{"formula": "underdense amorphous InGaZnO4 of density 4.75 g/cm³", "case": "O atom (bonded to 2 In and 1 Ga; to 2 In, 1 Ga and 1 Zn without the defect; 2.93 Å from the defect) at an O vacancy (charge +2; the missing O was bonded to 2 In, 1 Ga and 1 Zn; nearest metals Ga at 2.1 Å, In at 2.2 Å, In at 2.7 Å, Zn at 2.9 Å and Ga at 3.1 Å)", "xc": "HSE06 on r2SCAN geometries", "remark": "such values missed their lab check; a learned potential made the glass; includes a lasting rearrangement of the glass", "nuclear quadrupole coupling constant C_Q of ¹⁷O [MHz]": 4.41}